formula, symmetry, system, functional, remark, result
Al7BN8, Cm, "Ga on Al's site, an ordered alloy, on the 4b site with 4 N neighbours at a mean 1.90 Å", DFT (r2SCAN), "may be far off, from a poor partition", Bader charge on Ga for defect charge state q = +2 1.66 e; Bader charge on Ga for defect charge state q = +1 1.67 e; Bader charge on Ga for defect charge state q = 0 1.64 e
GaF3(01-12) at its fivefold site, -, "top Ga atom (originally bonded to 5 F) carrying 3 OCH3 (the surface has 3 F fewer), 2.01 nm² cell", r2SCAN+rVV10, a state may be metastable, atoms-in-molecules (AIM) Bader charge of Ga 2.13 e; summed ligand Bader charge -1.83 e; outward displacement of the Ga atom 0.28 angstrom; shortest bond distance from the Ga atom to the surface 1.94 angstrom; number of bonds still linking the Ga atom to the surface 3
"fluorinated β-Ga2O3(010), with 11.6 F per nm²", -, "top Ga atom (originally bonded to 3 F and 2 O) carrying 1 hfac (the surface has 1 F fewer), 1.37 nm² cell", r2SCAN+rVV10, "a state may be metastable; the surface is metastable, as it has a lower form", atoms-in-molecules (AIM) Bader charge of Ga 2.10 e; summed ligand Bader charge -0.62 e; outward displacement of the Ga atom 0.11 angstrom; shortest bond distance from the Ga atom to the surface 1.89 angstrom; number of bonds still linking the Ga atom to the surface 4
clean AlN (10-10), -, "reaction Ga (adatom) + Al (top layer) → Ga (top layer) + Al (adatom) (incorporation of an adatom), 1.23 nm² surface cell", r2SCAN+rVV10, -, Bader charge of the Ga atom (as an adatom) 0.19 e; Bader charge of the Ga atom (in the top layer) 0.95 e